Computed values

Within PBEsol0, In<sub>2</sub>RbCsBr<sub>3</sub>F<sub>3</sub> in R3m, rhombohedral (remark: doubtful: it includes the strain energy of another functional's geometry) is found to have an energy of mixing from Cs2In2Br3F3 and Rb2In2Br3F3 in the R3m structure of 3.649 meV/atom.